DFT results

Within DFT (r2SCAN), a (110)-oriented surface of stannite-type CuZn<sub>2</sub>GaS<sub>4</sub> (terminated by CuGaS<sub>2</sub> over Zn<sub>2</sub>S<sub>2</sub> and, on the other side, terminated by Zn<sub>2</sub>S<sub>2</sub> over CuGaS<sub>2</sub>) is found to have an avg. surface energy γ<sub>s</sub> of 0.56 J/m2 and a half the trace of the mean surface stress tensor (tensile positive) of 0.3 N/m.
Within DFT (r2SCAN), a (101)-oriented surface of Ba<sub>3</sub>Ga<sub>3</sub>Si in Imm2 (terminated by Ba over Si and, on the other side, terminated by Ga over Ba, Ga, Ba and Ga) is found to have an avg. surface energy γ<sub>s</sub> of 0.71 J/m2 and a half the trace of the mean surface stress tensor (tensile positive) of 0.2 N/m.
Within DFT (r2SCAN), a (110)-oriented surface of Pd<sub>4</sub>Sb in I4/m (terminated by Sb over Pd and, on the other side, terminated by Pd over Pd and Pd) is found to have an avg. surface energy γ<sub>s</sub> of 1.38 J/m2 and a half the trace of the mean surface stress tensor (tensile positive) of 2.5 N/m.
The (100) surface of Ag2Cu(NO3)4 in P-1 (ending in half a plane of O over NO (out of NO3) and O and, on the other side, ending in 2 O (out of NO3) over NO, half a plane of O and N) was studied in DFT (r2SCAN), where its avg. surface energy γ<sub>s</sub> equals 0.20 J/m2 and its half the trace of the mean surface stress tensor (tensile positive) equals 0.3 N/m.
A (100)-oriented surface of SrAgGa<sub>6</sub> in P4/mmm (terminated by SrAgGa<sub>2</sub> over 4 Ga and, on the other side, terminated by 4 Ga over SrAgGa<sub>2</sub>) was studied in DFT (r2SCAN), where its avg. surface energy γ<sub>s</sub> equals 0.76 J/m2 and its half the trace of the mean surface stress tensor (tensile positive) equals 1.8 N/m.
A (0001)-oriented surface of ordered Sr<sub>0.25</sub>Ca<sub>0.75</sub>Al<sub>2</sub> in R3m (terminated by half a plane of Al over Sr and, on the other side, terminated by half a plane of Al over Ca and 3 Al) was studied in DFT (r2SCAN), where its avg. surface energy γ<sub>s</sub> equals 0.88 J/m2 and its half the trace of the mean surface stress tensor (tensile positive) equals 1.5 N/m.
Within DFT (r2SCAN), a (110)-oriented surface of MgIn<sub>3</sub> in Pm-3m (terminated by 2 In over MgIn and, on the other side, terminated by MgIn over 2 In) is found to have an avg. surface energy γ<sub>s</sub> of 0.49 J/m2 and a half the trace of the mean surface stress tensor (tensile positive) of 0.7 N/m.
A (10-10)-oriented surface of La<sub>2</sub>Ni<sub>2</sub>GeSi in P-6m2 (terminated by half a plane of La over NiGe and, on the other side, terminated by half a plane of La over NiSi) was studied in DFT (r2SCAN), where its avg. surface energy γ<sub>s</sub> equals 1.51 J/m2 and its half the trace of the mean surface stress tensor (tensile positive) equals 0.1 N/m.
A (01-12)-oriented surface of Mg<sub>2</sub>Rh<sub>3</sub>Sb<sub>2</sub> in R3m (terminated by Mg over Mg and 2 Rh and, on the other side, terminated by Rh over 2 Sb) was studied in DFT (r2SCAN), where its avg. surface energy γ<sub>s</sub> equals 1.24 J/m2 and its half the trace of the mean surface stress tensor (tensile positive) equals 0.9 N/m.
Within DFT (r2SCAN), a (021)-oriented surface of Co<sub>6</sub>GaAl<sub>5</sub> in Cmmm (terminated by Co over Ga and, on the other side, terminated by Al over Co, Al, Co, Al, Co, Al, Co and Al) is found to have an avg. surface energy γ<sub>s</sub> of 2.62 J/m2 and a half the trace of the mean surface stress tensor (tensile positive) of 1.7 N/m.
A (001)-oriented surface of SrPdSi<sub>3</sub> in I4mm (terminated by half a plane of Sr over Si and, on the other side, terminated by half a plane of Sr over Pd) was studied in DFT (r2SCAN), where its avg. surface energy γ<sub>s</sub> equals 1.17 J/m2 and its half the trace of the mean surface stress tensor (tensile positive) equals 0.3 N/m.
A (001)-oriented surface of Y<sub>3</sub>AlC<sub>3</sub> in Pmma (terminated by C over 2 Y and, on the other side, terminated by 2 C over Y) was studied in r²SCAN+rVV10, where its avg. surface energy γ<sub>s</sub> equals 1.67 J/m2 and its half the trace of the mean surface stress tensor (tensile positive) equals 1.1 N/m.
Within DFT (r2SCAN), a (001)-oriented surface of ordered Zr<sub>2</sub>Ge<sub>0.5</sub>Si<sub>0.5</sub> in P4/mcc (terminated by GeSi over 4 Zr and, on the other side, terminated by 4 Zr over GeSi) is found to have an avg. surface energy γ<sub>s</sub> of 2.12 J/m2 and a half the trace of the mean surface stress tensor (tensile positive) of 1.5 N/m.
Within DFT (r2SCAN), the (101) surface of BaPdGe3 in I4mm (ending in half a plane of Ba over Ge and Pd and, on the other side, ending in half a plane of Ba over Ge and Ge) is found to have an avg. surface energy γ<sub>s</sub> of 0.85 J/m2 and a half the trace of the mean surface stress tensor (tensile positive) of 1.5 N/m.
Within DFT (r2SCAN), a (10-14)-oriented surface of 57R-carborundum (terminated by C (out of SiC<sub>2</sub>) over half a plane of Si, C (out of Si<sub>2</sub>C), Si, Si<sub>3</sub>C<sub>3</sub> (out of Si<sub>4</sub>C<sub>4</sub>), C, SiC, Si (out of SiC), C (out of SiC) and Si and, on the other side, terminated by Si (out of SiC) over C (out of SiC), SiC (out of Si<sub>4</sub>C<sub>4</sub>), 2 Si (out of Si<sub>2</sub>C), 2 C, Si, C, half a plane of Si, SiC (out of SiC<sub>2</sub>) and C) is found to have an avg. surface energy γ<sub>s</sub> of 3.73 J/m2 and a half the trace of the mean surface stress tensor (tensile positive) of -0.8 N/m. In the lab, SiC (hexagonal, P63mc) shows a mean surface energy of 3 J/m².
The (001) surface of InGa3N4 in Cm (ending in Ga over N and N and, on the other side, ending in In over N) was studied in DFT (r2SCAN), where its avg. surface energy γ<sub>s</sub> equals 2.28 J/m2 and its half the trace of the mean surface stress tensor (tensile positive) equals 1.1 N/m.